DFT results

| compound | case | method | remark | segregation energy at the most stable site, relative to a substitutional site in bulk WSi$_2$ (negative = favorable segregation) [eV] |
|---|---|---|---|---|
| WSi$_2$ (C11b), (112)[1$\bar{1}$0] symmetric tilt GB, P on Si site | areal solute density 1/0.82 nm⁻² | DFT (r2SCAN) | not checked against measurements; the solute relaxes over 1 Å off that site | -0.91 |